Simulation summary

Formula	Case	Functional	Remark	Isotropic O-17 hyperfine coupling of the atom with the most spin (charge state -1) [MHz]
O interstitial near the amorphous Al2O3/amorphous In3GaZn2O8 interface	1.4 Å into the amorphous Al2O3 from interface 2, bonded to 1 Al + 2 O at charge +2, bonded to 3 Al + 1 In at charge -2	HSE06 hybrid DFT	one site in one model; this method missed its lab check	-49.5